At the HSE06 ΔSCF on r2SCAN geometries level, a Ga atom (neighbours O at 1.87, 1.91, 1.93, 1.97 and 1.98 Å; nearest metal Ga at 2.82 Å) in amorphous Ga-Zn oxide (Ga:Zn = 5:1) (defect-free, quenched sample 7) (remark: not checked against measurements; a learned potential made the glass) shows a core-level Ga 2p binding-energy shift (relative to its element's mean in the defect-free film) of 0.09 eV. According to PBEsol ΔSCF on HSE06 geometries, a Ga atom (bonded to 3 O at 2.00 to 2.21 Å; 1.8 Å from the defect's centre; 0.9 Å into the amorphous Al2O3 from the interface) at an O vacancy (charge 0; 1.9 Å into the amorphous Al2O3 from the interface) in a stack of amorphous Al2O3 on amorphous InGa3Zn2O8 (remark: atoms' shifts narrowly missed their lab check; one small model of the interface; includes this model's interface dipole) has a core-level Ga 2p binding-energy shift (relative to the mean line inside the amorphous InGa3Zn2O8 without the defect) of -0.38 eV, an initial-state part of the Ga 2p shift (relative to the mean line inside the amorphous InGa3Zn2O8 without the defect) of 0.05 eV and a final-state (screening) part of the Ga 2p shift (relative to the mean line inside the amorphous InGa3Zn2O8 without the defect) of -0.43 eV. According to LAK ΔSCF on r2SCAN geometries, a Ga atom (neighbours O at 1.84, 1.84 and 1.95 Å; H at 1.60 Å; nearest metal Zn at 2.83 Å; 1.6 Å from the defect) at an O vacancy holding one H (charge +1; as H on metal; the missing O was bonded to 1 In, 1 Ga and 2 Zn; nearest metals Ga at 1.9 Å, Zn at 2.3 Å, In at 2.5 Å, Zn at 2.6 Å and Ga at 3.2 Å) in amorphous In-Ga-Zn-O (In:Ga:Zn = 3:2:1) (remark: not checked against measurements; a learned potential made the glass; includes a lasting rearrangement of the glass; without the cell's charged background, about 0.2 eV higher per unit of positive charge) has a core-level Ga 2p binding-energy shift (relative to its element's mean in the defect-free film) of 0.48 eV. At the r2SCAN ΔSCF level, a Ga atom (with a share of the trapped electrons; neighbours O at 1.85, 1.92 and 1.94 Å; nearest metal Zn at 2.43 Å; 1.47 Å from the defect) at an O vacancy with one H 2.8 Å away (charge -1; as H on metal; the missing O was bonded to 2 Ga and 1 Zn; the metals nearest to the vacant site are Ga at 1.5 Å, Zn at 1.9 Å, Ga at 2.1 Å, Zn at 3.3 Å and Ga at 3.4 Å) in amorphous Ga-Zn-O with Ga:Zn = 1:1 (remark: not checked against measurements; a learned potential made the glass; metals trap two of the electrons; without the cell's charged background, about 0.2 eV higher per unit of positive charge) shows a core-level Ga 2p binding-energy shift (relative to its element's mean in the defect-free film) of -0.61 eV. According to r2SCAN ΔSCF, a rhenium atom occupying a gallium lattice site in zinc-blende GaAs (charge 0, atom: Ga with 4 As at 2.45 to 2.48 Å, 4.0 Å from the defect) (remark: such values missed their lab check, which had only other elements; one k-point can split like atoms by about 0.3 eV) has a core-level Ga 2p binding-energy shift (relative to the perfect crystal) of -0.12 eV, an initial-state part of the Ga 2p shift (relative to the perfect crystal) of -0.05 eV and a final-state (screening) part of the Ga 2p shift (relative to the perfect crystal) of -0.07 eV. According to r2SCAN ΔSCF, a Ga atom (neighbours O at 1.82, 1.82, 1.90 and 1.92 Å; nearest metal Ga at 2.65 Å; 3.52 Å from the defect) at an O vacancy (charge +2; the missing O was bonded to 2 Ga and 1 Zn; nearest metals Ga at 2.0 Å, Zn at 2.1 Å, Zn at 2.7 Å, Ga at 3.2 Å and Ga at 3.2 Å) in amorphous In-Ga-Zn-O (In:Ga:Zn = 2:3:1) (remark: not checked against measurements; a learned potential made the glass; includes a lasting rearrangement of the glass; without the cell's charged background, about 0.2 eV higher per unit of positive charge) has a core-level Ga 2p binding-energy shift (relative to its element's mean in the defect-free film) of 0.75 eV. According to HSE06 ΔSCF on r2SCAN geometries, a Ga atom (with a share of the trapped electrons; neighbours O at 1.82, 1.88 and 1.90 Å; nearest metal In at 2.58 Å; 1.65 Å from the defect) at an O vacancy with one H 3.6 Å away (charge -1; as H on metal; the missing O was bonded to 1 In and 2 Ga; the metals nearest to the vacant site are In at 1.5 Å, Ga at 1.7 Å, In at 2.5 Å, Ga at 3.0 Å and Ga at 3.3 Å) in amorphous In-Ga-O with In:Ga = 1:2 (remark: not checked against measurements; a learned potential made the glass; metals trap two of the electrons, and in HSE06 such forms are almost never as stable as charge +1; without the cell's charged background, about 0.2 eV higher per unit of positive charge) has a core-level Ga 2p binding-energy shift (relative to its element's mean in the defect-free film) of -0.89 eV. At the r2SCAN ΔSCF on HSE06 geometries level, a Ga atom (bonded to 4 N at 1.86 to 2.00 Å; 1.9 Å from the defect's centre; 1.6 Å into the Al0.25Ga0.75N from the interface at the N face (000-1) of Al0.25Ga0.75N) at an N dangling bond (backed by three Ga) (charge -1; 1.0 Å into the Al0.25Ga0.75N from the interface at the N face (000-1) of Al0.25Ga0.75N) in a stack of (0001) Al0.25Ga0.75N capped with Al2O3 (remark: atoms' shifts narrowly missed their lab check; one small model of the interface; the glass has partly ordered) shows a core-level Ga 2p binding-energy shift (relative to the mean line inside the Al0.25Ga0.75N without the defect) of -0.66 eV. According to LAK ΔSCF on r2SCAN geometries, a Ga atom (with a share of the trapped electrons; neighbours O at 1.91, 1.93 and 1.96 Å; nearest metal Zn at 2.37 Å; 2.37 Å from the defect) at an O vacancy holding one H (charge -1; as H on metal; the missing O was bonded to 2 Ga and 1 Zn; nearest metals Zn at 1.8 Å, Ga at 1.8 Å, Ga at 2.4 Å, Ga at 3.0 Å and Ga at 3.2 Å) in amorphous Ga-Zn oxide (Ga:Zn = 2:1) (remark: not checked against measurements; a learned potential made the glass; it may ionize in a larger cell; metals trap two of the electrons; without the cell's charged background, about 0.2 eV higher per unit of positive charge) has a core-level Ga 2p binding-energy shift (relative to its element's mean in the defect-free film) of -1.08 eV. According to HSE06 ΔSCF on r2SCAN geometries, a Ga atom (with a share of the trapped electrons; neighbours O at 1.88, 1.95 and 1.97 Å; nearest metal In at 2.91 Å; 1.35 Å from the defect) at an O vacancy with one H 2.6 Å away (charge -1; as H on metal; the missing O was bonded to 1 In and 2 Ga; the metals nearest to the vacant site are Ga at 1.4 Å, In at 1.9 Å, Ga at 2.1 Å, Zn at 3.1 Å and Ga at 3.4 Å) in amorphous In-Ga-Zn-O (In:Ga:Zn = 1:4:1) (remark: not checked against measurements; a learned potential made the glass; metals trap two of the electrons, and in HSE06 such forms are almost never as stable as charge +1; without the cell's charged background, about 0.2 eV higher per unit of positive charge) has a core-level Ga 2p binding-energy shift (relative to its element's mean in the defect-free film) of -0.63 eV. At the LAK ΔSCF on r2SCAN geometries level, a Ga atom (neighbours O at 1.89, 1.93, 1.93 and 2.14 Å; H at 1.65 Å; nearest metal Ga at 2.89 Å; 1.65 Å from the defect) at an O vacancy holding one H (charge +1; as H on metal; the missing O was bonded to 1 In and 2 Ga; nearest metals Ga at 2.0 Å, In at 2.1 Å, Ga at 3.0 Å, Ga at 3.1 Å and Ga at 3.6 Å) in amorphous In-Ga-O with In:Ga = 1:5 (remark: not checked against measurements; a learned potential made the glass; without the cell's charged background, about 0.2 eV higher per unit of positive charge) shows a core-level Ga 2p binding-energy shift (relative to its element's mean in the defect-free film) of 0.84 eV. At the r2SCAN ΔSCF level, a Ga atom (with a share of the trapped electrons; neighbours O at 1.88, 1.91 and 1.92 Å; nearest metal In at 2.65 Å; 3.42 Å from the defect) at interstitial H (charge -1; as a hydroxyl; nearest metals In at 2.4 Å, Ga at 2.4 Å, In at 2.6 Å, In at 2.6 Å and In at 3.1 Å) in amorphous In-Ga oxide (In:Ga = 2:1) (remark: not checked against measurements; a learned potential made the glass; metals trap two of the electrons, and in HSE06 such forms are almost never as stable as charge +1; includes a lasting rearrangement of the glass; without the cell's charged background, about 0.2 eV higher per unit of positive charge) shows a core-level Ga 2p binding-energy shift (relative to its element's mean in the defect-free film) of -0.54 eV. According to LAK ΔSCF on r2SCAN geometries, a Ga atom (neighbours O at 1.82, 1.82, 1.84 and 1.93 Å; nearest metal Zn at 2.82 Å; 3.68 Å from the defect) at an O vacancy (charge +2; the missing O was bonded to 1 In, 1 Ga and 2 Zn; nearest metals Ga at 2.0 Å, Zn at 2.1 Å, Zn at 2.5 Å, In at 2.7 Å and Ga at 3.5 Å) in amorphous In-Ga-Zn-O (In:Ga:Zn = 1:3:2) (remark: not checked against measurements; a learned potential made the glass; includes a lasting rearrangement of the glass; without the cell's charged background, about 0.2 eV higher per unit of positive charge) has a core-level Ga 2p binding-energy shift (relative to its element's mean in the defect-free film) of 0.19 eV. According to HSE06 ΔSCF on r2SCAN geometries, a Ga atom (with a share of the trapped electrons; neighbours O at 1.89, 1.91 and 1.92 Å; nearest metal Zn at 2.68 Å; 1.46 Å from the defect) at an O vacancy (charge 0; the missing O was bonded to 1 Ga and 2 Zn; nearest metals Ga at 1.5 Å, Zn at 1.5 Å, Zn at 1.8 Å, Ga at 3.1 Å and Zn at 3.2 Å) in amorphous Ga-Zn-O with Ga:Zn = 1:5 (remark: not checked against measurements; a learned potential made the glass) has a core-level Ga 2p binding-energy shift (relative to its element's mean in the defect-free film) of -0.16 eV. At the LAK ΔSCF on r2SCAN geometries level, a Ga atom (neighbours O at 1.82, 1.86 and 1.90 Å; H at 1.58 Å; nearest metal Ga at 2.96 Å; 1.58 Å from the defect) at an O vacancy holding one H (charge +1; as H on metal; the missing O was bonded to 1 Ga and 2 Zn; nearest metals Ga at 1.7 Å, Zn at 2.0 Å, Zn at 2.1 Å, Ga at 3.0 Å and Zn at 3.4 Å) in amorphous Ga-Zn-O with Ga:Zn = 1:2 (remark: not checked against measurements; a learned potential made the glass; without the cell's charged background, about 0.2 eV higher per unit of positive charge) shows a core-level Ga 2p binding-energy shift (relative to its element's mean in the defect-free film) of 0.46 eV. According to HSE06 ΔSCF on r2SCAN geometries, a Ga atom (neighbours O at 1.85, 1.86 and 1.87 Å; H at 1.56 Å; nearest metal In at 3.12 Å; 1.56 Å from the defect) at interstitial H (charge -1; as H on metal; nearest metals Ga at 1.6 Å, Zn at 2.6 Å, Ga at 2.8 Å, Zn at 2.9 Å and In at 3.0 Å) in amorphous In-Ga-Zn oxide (In:Ga:Zn = 1:2:1) (remark: not checked against measurements; a learned potential made the glass; usually not the lowest form at this charge; includes a lasting rearrangement of the glass; without the cell's charged background, about 0.2 eV higher per unit of positive charge) has a core-level Ga 2p binding-energy shift (relative to its element's mean in the defect-free film) of -0.64 eV. According to PBEsol ΔSCF on HSE06 geometries, a Ga atom (bonded to 4 N at 1.84 to 1.96 Å; 1.8 Å from the defect's centre; 1.5 Å into the GaN from the interface at the N face (000-1) of GaN) at an N dangling bond (backed by three Ga) (charge -1; 0.9 Å into the GaN from the interface at the N face (000-1) of GaN) in a stack of GaN/Si3N4 heterostructure formed on the polar surfaces of GaN (remark: atoms' shifts narrowly missed their lab check; one small model of the interface) has a core-level Ga 2p binding-energy shift (relative to the mean line inside the GaN without the defect) of -0.53 eV, an initial-state part of the Ga 2p shift (relative to the mean line inside the GaN without the defect) of -0.52 eV and a final-state (screening) part of the Ga 2p shift (relative to the mean line inside the GaN without the defect) of -0.01 eV. At the r2SCAN ΔSCF level, a Ga atom (neighbours O at 1.84, 1.97, 1.99 and 2.19 Å; H at 1.56 Å; nearest metal Ga at 3.07 Å; 1.56 Å from the defect) at an O vacancy with one H 2.9 Å away (charge -1; as H on metal; the missing O was bonded to 2 Ga and 1 Zn; the metals nearest to the vacant site are In at 2.1 Å, In at 2.1 Å, Zn at 2.2 Å, Zn at 3.3 Å and Ga at 3.4 Å) in amorphous In-Ga-Zn-O (In:Ga:Zn = 2:1:2) (remark: not checked against measurements; a learned potential made the glass; it may ionize in a larger cell; metals trap two of the electrons, and in HSE06 such forms are almost never as stable as charge +1; includes a lasting rearrangement of the glass; without the cell's charged background, about 0.2 eV higher per unit of positive charge) shows a core-level Ga 2p binding-energy shift (relative to its element's mean in the defect-free film) of 0.02 eV. According to PBEsol ΔSCF on HSE06 geometries, a Ga atom (bonded to 3 N at 1.93 to 1.94 Å; 2.0 Å from the defect's centre; 1.0 Å into the GaN from the interface at the Ga face (0001) of GaN) at an N vacancy (charge +1; 1.6 Å into the GaN from the interface at the Ga face (0001) of GaN) in a stack of pseudomorphic Al0.25Ga0.75N on GaN(0001) (remark: atoms' shifts narrowly missed their lab check; one small model of the interface; the alloy is an ordered stand-in) has a core-level Ga 2p binding-energy shift (relative to the same atom without the defect) of 0.50 eV, an initial-state part of the Ga 2p shift (relative to the same atom without the defect) of 0.91 eV and a final-state (screening) part of the Ga 2p shift (relative to the same atom without the defect) of -0.41 eV. According to PBEsol ΔSCF on r2SCAN geometries, a platinum atom occupying a gallium lattice site in beta-Ga2O3 (C2/m, No. 12) (charge +1, on the Ga site with 6 O at 1.94 to 2.07 Å, atom: Ga with 6 O at 1.91 to 2.13 Å, 3.1 Å from the defect) (remark: such values missed their lab check, which had only other elements) has a core-level Ga 2p binding-energy shift (relative to the same site in the perfect crystal) of 0.39 eV and a core-level Ga 2p binding-energy shift (relative to the mean over Ga's sites in the perfect crystal) of 0.33 eV. At the HSE06 ΔSCF on r2SCAN geometries level, a Ga atom (neighbours O at 1.91, 1.93, 2.05, 2.07 and 2.13 Å; H at 1.62 Å; nearest metal In at 2.97 Å; 1.62 Å from the defect) at an O vacancy with one H 3.5 Å away (charge -1; as H on metal; the missing O was bonded to 3 In and 1 Ga; the metals nearest to the vacant site are In at 1.6 Å, In at 1.8 Å, In at 2.2 Å, Zn at 3.5 Å and Ga at 3.6 Å) in InGaZnO4 with an amorphous structure (remark: not checked against measurements; a learned potential made the glass; metals trap two of the electrons, and in HSE06 such forms are almost never as stable as charge +1; without the cell's charged background, about 0.2 eV higher per unit of positive charge) shows a core-level Ga 2p binding-energy shift (relative to its element's mean in the defect-free film) of -0.43 eV. At the HSE06 ΔSCF on r2SCAN geometries level, a metal with a share of the trapped electrons at an O vacancy (charge 0) in amorphous In-Ga-Zn-O (In:Ga:Zn = 1:1:2) (remark: not checked against measurements; a learned potential made the glass; some sites include a lasting rearrangement of the glass) shows a core-level Ga 2p binding-energy shift (relative to its element's mean in the defect-free film, mean over 22 sites where that is Ga) of -0.38 eV, a core-level Ga 2p binding-energy shift (relative to its element's mean in the defect-free film, lowest of 22 sites where that is Ga) of -0.85 eV, a core-level Ga 2p binding-energy shift (relative to its element's mean in the defect-free film, highest of 22 sites where that is Ga) of 0.15 eV and a scatter (1σ) of the core-level Ga 2p binding-energy shift (over 22 sites where that is Ga) of 0.26 eV. According to r2SCAN ΔSCF, a Ga atom (neighbours O at 1.85, 1.93, 2.02 and 2.14 Å; H at 1.60 Å; nearest metal Zn at 2.77 Å; 1.6 Å from the defect) at an O vacancy with one H 3.7 Å away (charge -1; as H on metal; the missing O was bonded to 1 Ga and 3 Zn; the metals nearest to the vacant site are Ga at 1.3 Å, Ga at 1.7 Å, Zn at 2.3 Å, Zn at 3.3 Å and Zn at 3.4 Å) in amorphous In-Ga-Zn-O (In:Ga:Zn = 1:3:6) (remark: not checked against measurements; a learned potential made the glass; metals trap two of the electrons, and in HSE06 such forms are almost never as stable as charge +1; without the cell's charged background, about 0.2 eV higher per unit of positive charge) has a core-level Ga 2p binding-energy shift (relative to its element's mean in the defect-free film) of 0.09 eV. At the r2SCAN ΔSCF level, a Ga atom (neighbours O at 1.82, 1.83 and 1.86 Å; H at 1.60 Å; nearest metal Ga at 3.13 Å; 1.6 Å from the defect) at an O vacancy with one H 2.1 Å away (charge -1; as H on metal; the missing O was bonded to 3 Ga; the metals nearest to the vacant site are Ga at 1.7 Å, In at 1.7 Å, Ga at 2.7 Å, Ga at 3.3 Å and Ga at 3.4 Å) in amorphous In-Ga-O with In:Ga = 1:1 (remark: not checked against measurements; a learned potential made the glass; metals trap two of the electrons, and in HSE06 such forms are almost never as stable as charge +1; includes a lasting rearrangement of the glass; without the cell's charged background, about 0.2 eV higher per unit of positive charge) shows a core-level Ga 2p binding-energy shift (relative to its element's mean in the defect-free film) of -0.30 eV.